Simulation summary

According to PBEsol, AuPdSn in F-43m has a formation energy of -0.1 eV per atom.
At the r2SCAN level, Cu$_2$CaBaAsP in C2/m shows a formation energy of -0.9 eV per atom.
At the HSE06 level, PdNb in P4/nmm shows a formation energy of -0.4 eV per atom.
At the GAM level, HfSe2I2 in C2/m (remark: doubtful: it includes the strain energy of another functional's geometry) shows a formation energy of -0.6 eV per atom.
At the PBEsol level, Cs4TlF5 in I4 shows a formation energy of -2.5 eV per atom.
At the RPA@r2SCAN level, BS in Fm$\bar{3}$m shows a formation energy of 0.7 eV per atom.
According to WC, monoclinic CdHg2TeSSe in P21, No. 4 (remark: doubtful: it includes the strain energy of another functional's geometry) has a formation energy of -0.3 eV per atom.
At the r2SCAN level, Mg$_2$Sr$_3$BaAsP$_3$ in Cm shows a formation energy of -1.2 eV per atom.
According to HSE06, ZnAg$_2$SiS$_3$Se in Cm has a formation energy of -0.6 eV per atom.
According to BEEF-vdW, MgAs$_2$P$_2$ in P2$_1$/c has a formation energy of -0.2 eV per atom.
At the WC level, defect chalcopyrite CdAl2Te4 in I-4 (remark: doubtful: it includes the strain energy of another functional's geometry) shows a formation energy of -0.4 eV per atom.
At the WC level, Sc$_3$MgN in Pm$\bar{3}$m (remark: doubtful: it includes the strain energy of another functional's geometry) shows a formation energy of -1.0 eV per atom.
According to r2SCAN+SOC, PdKNa$_2$Cl$_5$F in Cm has a formation energy of -1.6 eV per atom.
At the MACE-MPA-0 (machine-learned potential) level, NbLa$_2$KO$_6$ in C2/m shows a formation energy of -3.2 eV per atom.
According to r2SCAN, Zn$_2$MgO$_3$ in Cmc2$_1$ has a formation energy of -2.0 eV per atom.
At the MACE-MPA-0 (machine-learned potential) level, Zn$_3$HgS$_2$Se$_2$ in Cmm2 shows a formation energy of -0.6 eV per atom.